Computed values

Crystal; System; Theory; Remark; log₁₀ of the equilibrium fractional surface coverage of the undissociated molecule at 250 °C, reactions excluded
amorphous SiO₂ film surface with an areal OH density of 4.1/nm²; "NH3 adsorbed on a full inhibitor layer of acetic acid (bound by AcOH + OH* → C2H3O2* + H2O; 3.4 per nm²), 10 Pa gas pressure, 1.45 nm² cell"; transition-state theory on r2SCAN+rVV10; "this method missed its lab check on layers' densities and losses; one patch of a glass that a learned potential made; the slab has a lower form"; -6.7
amorphous Al₂O₃ film surface with an areal OH density of 7.2/nm²; "Mo(CO)6 adsorbed on a full inhibitor layer of benzotriazole (bound by benzotriazole + OH* → C6H4N3* + H2O; 3.6 per nm²), 10 Pa gas pressure, 1.11 nm² cell"; transition-state theory on rev-vdW-DF2//r2SCAN+rVV10; "not checked against measurements; one patch of a glass that a learned potential made; the slab has a lower form; with estimated vibrations"; -8.7
amorphous Si₃N₄ surface with 4.3 NH₂ nm⁻² and 4.3 NH nm⁻²; "bis(ethylcyclopentadienyl)ruthenium adsorbed on a full inhibitor layer of trichloro(propyl)silane (bound by Si(nPr)Cl3 + H* → SiC3H7Cl2* + HCl; 2.6 per nm²), 10 Pa gas pressure, 1.16 nm² cell"; transition-state theory on r2SCAN+rVV10; "not checked against measurements; one patch of a glass that a learned potential made; the slab has a lower form; with estimated vibrations"; -7.0
clean ruthenium (0001) surface; "bis(2,4-dimethylpentadienyl)ruthenium adsorbed on a full inhibitor layer of acetic acid (bound by AcOH → C2H3O2* + ½ H2; 7.6 per nm²), 10 Pa gas pressure, 1.57 nm² cell"; transition-state theory on rev-vdW-DF2//r2SCAN+rVV10; "not checked against measurements; with estimated vibrations"; -11.7
clean tungsten (110) surface; "tetrakis(dimethylamido)hafnium adsorbed on a full inhibitor layer of butylphosphonic acid (bound by BuPO3H2 → PC4H10O3* + ½ H2; 5.4 per nm²), less one molecule per cell,, 10 Pa gas pressure, 1.48 nm² cell"; transition-state theory on optB88-vdW//r2SCAN+rVV10; "not checked against measurements; the reference layer relaxed to a lower form; with estimated vibrations"; -7.4
fluorine-terminated TiN(111) with fluorine on every site that the next nitrogen layer would occupy; Mo(CO)6 adsorbed, 10 Pa gas pressure, 0.93 nm² cell; transition-state theory on rev-vdW-DF2//r2SCAN+rVV10; not checked against measurements; -10.7